{"compound": "hexagonal ordered W0.5Mo0.5Te2", "space_group": "P-6m2, hexagonal", "method": "PBE", "remark": "doubtful", "mh* (harmonic average over directions) [m₀]": 0.541}
{"compound": "orthorhombic ordered MoS0.5Se1.5", "space_group": "Pmn2_1, orthorhombic", "system": "(001) biaxial strain, ε = -1.6%", "method": "GFN1-xTB (tight binding)", "remark": "doubtful: it relaxed to a cell whose proportions differ from the given one's by over 8%", "mh* (harmonic average over directions) [m₀]": 1.484, "E(ε) − E(0) [meV per atom]": 5.151, "average in-plane normal stress (+ tensile, − compressive) [GPa]": -2.702}
{"compound": "ilmenite-type MgGeO3", "space_group": "R-3", "method": "PBE", "remark": "doubtful", "mh* (harmonic average over directions) [m₀]": 2.077}
{"compound": "rhombohedral ZrSi7C8", "space_group": "R3m, rhombohedral", "method": "PBE", "mh* (harmonic average over directions) [m₀]": 0.908}
{"compound": "tetragonal LiInO2 (lithium indate)", "space_group": "P4_12_12, tetragonal", "method": "mBJ", "mh* (harmonic average over directions) [m₀]": 1.797}
{"compound": "monoclinic AgHgAsS3", "space_group": "Cc, monoclinic", "system": "(001) biaxial strain, ε = -1%", "method": "PBE+D3(BJ)", "remark": "doubtful", "mh* (harmonic average over directions) [m₀]": 1.093}
{"compound": "cubic ordered Mg0.75Cd0.25S", "space_group": "P-43m, cubic", "system": "(111) biaxial strain, ε = -3%", "method": "PBEsol", "mh* (harmonic average over directions) [m₀]": 0.582, "E(ε) − E(0) [meV per atom]": 13.76, "average in-plane normal stress (+ tensile, − compressive) [GPa]": -3.164}
{"compound": "orthorhombic NaLuTi2O6", "space_group": "Amm2, orthorhombic", "system": "at a pressure of 7.5 GPa", "method": "AM05", "mh* (harmonic average over directions) [m₀]": 1.399}
{"compound": "tetragonal ordered W0.5Mo0.5O3", "space_group": "P4cc, tetragonal", "system": "(001) biaxial strain, ε = -1%", "method": "PBEsol", "remark": "doubtful", "mh* (harmonic average over directions) [m₀]": 1.389}
{"compound": "rhombohedral Mg2TiGeO6", "space_group": "R3, rhombohedral", "system": "(0001) biaxial strain, ε = +1%", "method": "PBEsol", "remark": "doubtful", "mh* (harmonic average over directions) [m₀]": 1.592}
{"compound": "trigonal Rb2AgI3", "space_group": "P-3m1, trigonal", "method": "TPSS", "remark": "doubtful", "mh* (harmonic average over directions) [m₀]": 2.030}
{"compound": "β-tridymite silicon(IV) oxide", "space_group": "P6_3/mmc, hexagonal", "method": "LDA", "remark": "doubtful", "mh* (harmonic average over directions) [m₀]": 1.439}
{"compound": "Hf3TiS8", "space_group": "P2/m", "method": "PBE", "mh* (harmonic average over directions) [m₀]": 0.593}
{"compound": "InGaO3 II", "system": "at a pressure of 6 GPa", "method": "LDA", "mh* (harmonic average over directions) [m₀]": 1.566}
{"compound": "ZrSnS4", "system": "sheet, +2% uniaxial strain in its plane, at right angles to a shortest lattice vector", "method": "PBE", "remark": "doubtful: the gap is so narrow that the bands may be inverted", "mh* (harmonic average over directions) [m₀]": 0.346}
{"compound": "1:2 ordered perovskite barium magnesium niobium oxide", "system": "at a pressure of 2.5 GPa", "method": "GLLB-SC", "mh* (harmonic average over directions) [m₀]": 1.499}